Simulation summary

Fe3Co2Ni3 (space group P4mm); EAM (force field); bulk modulus K: 151 GPa